Computed values

At the GGA-PBEsol level, PbF2 (Fm-3m) (+2.4% biaxial strain in the (001) plane, other dimensions held) (remark: doubtful) shows a hole conductivity effective mass (directional harmonic mean) of 4.275 mₑ.
According to r²SCAN, a sheet of SnSSe (remark: doubtful) has an IP of 6.7 eV.
According to rVV10, LiOsCa2O6 (Fm-3m) has a formation energy per atom of -2.2 eV/atom.
At the LDA+U level, iron antimonate (F222, orthorhombic) shows a total magnetic moment per atom of 0.0 μB/atom.